| compound | space group | system | method | work function [eV] |
|---|---|---|---|---|
| Pt2Nb | No. 71 | (0 1 3) surface plane | DFT-PBEsol | 4.9 |
| Co5Ti3 | No. 65 | (2 0 1) surface plane | DFT-r2SCAN | 4.0 |
| PbTm3C | No. 221 | (2 1 0) surface plane | DFT-r2SCAN | 3.4 |
| Ti4Mn3Pt | Pmmm | (111) surface | DFT-r2SCAN | 3.7 |